Simulation summary

crystal & system & functional & remark & result \\
\hline
model 2 of the a-SiO$_2$/a-InGaZnO$_4$ interface with a nearby oxygen vacancy & 5.2 Å from interface 1 in a-InGaZnO$_4$, coordinated by 1 Ga, 1 In and 2 Zn & TASK & one site in one model; a metastable level in HSE06; the glass itself may hold the carrier; a nearby site is lower; a lower state of another sort isn't counted; not converged with the cell's size; a lower structure may be missing; the same calculation in HSE06 missed its lab check & ε(+2/+1) − E$_{VBM}$, a-InGaZnO$_4$ 2.25 eV \\
hydrogen interstitial close to the amorphous Al$_2$O$_3$/amorphous InGaZnO$_4$ interface & 0.1 Å deep in the amorphous Al$_2$O$_3$ measured from interface #2, number of bonds: 1 to O for charge +1 e, 1 to Ga for charge -1 e & HISS & one site in one model; one charge is only metastable; its depth differs with its charge; the same calculation in HSE06 missed its lab check & ε(+1/-1) − E$_{VBM}$, a-InGaZnO$_4$ 4.57 eV \\